With PBEsol ΔSCF on r²SCAN+rVV10 geometries, we obtain for a surface Ge atom (bonded to 3 Ge, and to Ge of the adsorbate; 0.4 Å below the adsorbate-free surface's top heavy atom) beside reacted GeCl4 (split into Cl2Ge (on Ge) and 2 × Cl (on Ge)) on bare Ge(100) slab with p(2×2) dimer buckling (coverage 0.78 per nm²) (remark: its lab check passed, but had no case like this; a 3p hole stands in for the 3d one; other products may be lower) an E<sub>B</sub>(Ge 3d5/2) (adsorbate-free surface E<sub>vac</sub> = 0, calibrated to one experimental line) of 33.76 eV and a Ge 3d5/2 relative binding energy (substrate line set to zero) of -0.06 eV.
With PBEsol ΔSCF on r²SCAN+rVV10 geometries, we obtain for a surface Ge atom (bonded to 2 Si and Ge, and to F of the adsorbate; 0.5 Å below the adsorbate-free surface's top heavy atom) beside reacted SF6 (split into F3S (on Ge), F (on Ge) and 2 × F (on Si)) on (100)-oriented Si<sub>0.5</sub>Ge<sub>0.5</sub> with a bare surface (tilted dimers, p(2×2) superstructure) (coverage 0.82 per nm²) (remark: its lab check passed, but had no case like this; one random arrangement of the alloy; a 3p hole stands in for the 3d one; other products may be lower) an E<sub>B</sub>(Ge 3d5/2) (adsorbate-free surface E<sub>vac</sub> = 0, calibrated to one experimental line) of 34.57 eV and a Ge 3d5/2 relative binding energy (substrate line set to zero) of 0.64 eV.